Q: What does r²SCAN give for Y2PtAu3 [Pmm2]?
A: The absorption of a small sphere in water (400 to 700 nm) is 23 μm²/μm³ and the absorption of a small sphere in water (700 to 1350 nm) is 5.9 μm²/μm³.

Task: estimate the r²SCAN result for tetragonal Sr2CaAg [#99].
Answer: mean Bader charge (Sr) 0.67 e, mean Bader charge (Ca) 0.51 e and mean Bader charge (Ag) -1.84 e